Simulation summary

Al3N4Y [Cm], P substitutional on Y (PY), chemically ordered alloy, μ − μ_element = 0 eV for P and 0 eV for Y
functional: r2SCAN with HSE06 band edges
remark: not checked against measurements
formation energy (charge +2, Fermi level at VBM): -3.58 eV
formation energy (charge 0, Fermi level at VBM): 3.43 eV
E_form (EF at midgap): 0.13 eV

sphalerite SeZn, N substitutional on Se (NSe), under the most favourable growth conditions for the dopant, Δμ_N = -1.03 eV and Δμ_Se = -1.7 eV relative to the elemental phases
functional: r2SCAN with HSE06 band edges
remark: not checked against measurements
formation energy (charge +1, Fermi level at VBM): 3.63 eV
formation energy (charge -1, Fermi level at VBM): 2.99 eV
E_form (EF at midgap): 1.78 eV

HfO4Zr [P21], C in an interstitial position (C_{i}), ordered compound, μi set to the pure elements
functional: HSE06
remark: a lower state may be missing; not checked against measurements
formation energy (charge -1, Fermi level at VBM): 9.71 eV
formation energy (charge -2, Fermi level at VBM): 13.54 eV

alpha-quartz O2Si, Al substitutional on Si (AlSi), under the most favourable growth conditions for the dopant, Δμ_Al = -6.64 eV and Δμ_Si = -6.86 eV relative to the elemental phases
functional: r2SCAN with HSE06 band edges
remark: not checked against measurements
formation energy (charge -1, Fermi level at VBM): 4.32 eV
E_form (EF at midgap): 0.42 eV

Al2MgO4 spinel, F substitutional on O (FO), under the most favourable growth conditions for the dopant, Δμ_F = -5.4 eV and Δμ_O = -5.51 eV relative to the elemental phases
functional: r2SCAN with HSE06 band edges
remark: not checked against measurements
formation energy (charge +1, Fermi level at VBM): -3.87 eV
formation energy (charge -1, Fermi level at VBM): 10.05 eV
E_form (EF at midgap): -0.28 eV

zinc-blende GaP [F-43m], Fe in an interstitial position (Fe_{i}), dopant-favourable growth limit, μ_Fe − μ_Fe(elemental) = -0.09 eV
functional: r2SCAN with HSE06 band edges
remark: a lower state may be missing; an unsure finite-size correction; not checked against measurements
formation energy (charge +3, Fermi level at VBM): 1.56 eV

wurtzite CdS, P substitutional on S (PS), under the most favourable growth conditions for the dopant, Δμ_P = -0.24 eV and Δμ_S = -1.53 eV relative to the elemental phases
functional: r2SCAN+rVV10 with HSE06 band edges
remark: not checked against measurements
formation energy (charge +3, Fermi level at VBM): 0.38 eV
formation energy (charge +2, Fermi level at VBM): 0.80 eV
formation energy (charge +1, Fermi level at VBM): 1.09 eV
formation energy (charge -1, Fermi level at VBM): 2.27 eV
E_form (EF at midgap): 1.16 eV

beta-N4Si3, Hf substitutional on Si (HfSi), under the most favourable growth conditions for the dopant, Δμ_Hf = -2.99 eV and Δμ_Si = -1.6 eV relative to the elemental phases
functional: r2SCAN with HSE06 band edges
remark: an unsure finite-size correction; not checked against measurements
formation energy (charge -3, Fermi level at VBM): 17.99 eV
formation energy (charge -4, Fermi level at VBM): 22.97 eV

O6Pb2TiZr [R3m], P substitutional on O (PO), at the 9b position, nearest neighbors 1 Zr, 1 Ti and 1 Pb, mean distance 2.19 Å, under the growth conditions that minimize its formation energy, μ_P = -3.52 eV and μ_O = -2.49 eV referenced to the elements
functional: r2SCAN with HSE06 band edges
remark: an unsure finite-size correction; not checked against measurements
formation energy (charge +5, Fermi level at VBM): -4.14 eV

sinoite (N2OSi2), Cd substitutional on Si (CdSi), using elemental reference phases for the atomic chemical potentials
functional: HSE06
remark: not checked against measurements
formation energy (charge -4, Fermi level at VBM): 25.35 eV

2H-MoSe2 [P63/mmc], B on Mo's site, in the growth that favours it most, with chemical potentials relative to the elements of -0.44 eV for B and -2.2 eV for Mo
functional: r2SCAN+rVV10 with HSE06 band edges
remark: not converged with the cell's size; not checked against measurements
formation energy (charge +1, Fermi level at VBM): 3.13 eV

zircon-type O4SiZr, Mg substitutional on Zr (MgZr), under the most favourable growth conditions for the dopant, Δμ_Mg = -5.19 eV and Δμ_Zr = -9.29 eV relative to the elemental phases
functional: r2SCAN with HSE06 band edges + a polaron self-interaction correction
remark: not checked against measurements
formation energy (charge -1, Fermi level at VBM): 5.66 eV

rutile GeO2, C substitutional on Ge (CGe), under the most favourable growth conditions for the dopant, Δμ_C = -1.89 eV and Δμ_Ge = -3.25 eV relative to the elemental phases
functional: r2SCAN with HSE06 band edges
remark: not checked against measurements
formation energy (charge +3, Fermi level at VBM): 2.50 eV
formation energy (charge 0, Fermi level at VBM): 4.17 eV
formation energy (charge -1, Fermi level at VBM): 8.81 eV
E_form (EF at midgap): 4.17 eV

beta-MoSi2 [P6222], interstitial Ru, in the growth that favours it most, with chemical potentials relative to the elements of -0.83 eV for Ru
functional: r2SCAN with HSE06 band edges
remark: an unsure finite-size correction; a lower state may be missing; not checked against measurements
formation energy (charge -2, Fermi level at VBM): 6.04 eV
formation energy (charge -4, Fermi level at VBM): 7.38 eV
E_form (EF at midgap): 5.50 eV

alpha-Al2O3 [R-3c], Ge on Al's site, in the growth that favours it most, with chemical potentials relative to the elements of 0 eV for Ge and -4.1 eV for Al
functional: r2SCAN with HSE06 band edges
remark: an unsure finite-size correction; not checked against measurements
formation energy (charge -3, Fermi level at VBM): 24.09 eV

tetragonal perovskite BaO3Ti, H substitutional on O (HO), 1b site, 2-fold coordinated by Ti, average neighbour distance 2.05 Å, at the chemical potentials giving the lowest formation energy, μ_H = -0.71 eV and μ_O = -5.39 eV referenced to the elements
functional: r2SCAN with HSE06 band edges
remark: the perfect host is probably unstable at 0 K; not checked against measurements
formation energy (charge +1, Fermi level at VBM): -3.40 eV
E_form (EF at midgap): -1.75 eV